With r²SCAN+rVV10//rev-vdW-DF2, we obtain for Ir(C2H4)2Cp adsorbed on Ir(111) (remark: the same calculation in rev-vdW-DF2 missed its lab check) a formation energy (against Ir(C2H4)2Cp(g)) of -1.40 eV and a formation energy w.r.t. Ir(s) + CH4(g) + H2(g) of 10.54 eV.

With rev-vdW-DF2, we obtain for Rh(C2H4)2Cp adsorbed on Rh(211) (remark: this method missed its lab check; some starts fell apart, so it may be short-lived) a formation energy (against Rh(C2H4)2Cp(g)) of -2.97 eV and a formation energy w.r.t. Rh(s) + CH4(g) + H2(g) of 7.42 eV.